Calculated properties

Ti3PtSi4 [Pm], -4.5% uniaxial strain along [001], other dimensions held by r²SCAN => DOS near EF (about ±0.2 eV) 0.548 states/eV per atom, uniaxial tensile stress (negative in compression) -8.607 GPa